DFT results

| Compound | Case | Theory | Remark | Electron affinity (adiabatic) [eV] | Anion vertical detachment energy [eV] |
|---|---|---|---|---|---|
| gaseous FeF2(CO)3 | name: tricarbonyldifluoroiron | B2GP-PLYP-D3(BJ)//ωB97X-D3(BJ) | not checked against measurements; a ground state's spin is unsure; spin-contaminated | 2.13 | 3.38 |
| gaseous TiCl(OMe)2 | name: chlorodimethoxotitanium | r²SCAN-D4//ωB97X-D3(BJ) | not checked against measurements; a ground state's spin is unsure | 0.45 | 0.90 |